DFT results

charge-neutral 180° DW in monolayer SnS-type GeS, at -2% strain along the armchair axis with the other axis held, started on a row with an upper metal, two walls per 10 cells | DFT (LDA) (remark: not checked against measurements; the wall may be at a saddle, and functionals differ widely) | σDW (negative if stripe domains are more stable): 40.55 meV/Å | wDW from the steepest inter-row gradient: 9.0 Å | peak polar displacement between the walls normalised to that of the uniformly polarised layer: 0.94
electrically neutral 180° domain boundary in monolayer PbGeS2 (SnS type) whose upper half holds Ge and S and lower half Pb and S, started on a row with a lower metal, two walls per 10 cells | r²SCAN+rVV10 (remark: not checked against measurements; the wall may be at a saddle, and functionals differ widely) | σDW (negative if stripe domains are more stable): 70.46 meV/Å | wDW from the steepest inter-row gradient: 3.7 Å | peak polar displacement between the walls normalised to that of the uniformly polarised layer: 1.06
uncharged 180° domain wall in an SnS-type monolayer of Sn2STe (Sn and S above, Sn and Te below), started on a row with a lower metal, two walls per 10 cells | r²SCAN+rVV10 (remark: not checked against measurements; the wall may be at a saddle, and functionals differ widely) | σDW (negative if stripe domains are more stable): 53.80 meV/Å | wDW from the steepest inter-row gradient: 4.4 Å | peak polar displacement between the walls normalised to that of the uniformly polarised layer: 0.99
an uncharged 180° domain wall in an SnS-type monolayer of SnGeS2 (Ge and S above, Sn and S below), started between two rows, two walls per 10 cells | r²SCAN+rVV10 (remark: not checked against measurements; the wall may be at a saddle, and functionals differ widely) | σDW (negative if stripe domains are more stable): 119.13 meV/Å | wDW from the steepest inter-row gradient: 2.4 Å | peak polar displacement between the walls normalised to that of the uniformly polarised layer: 1.05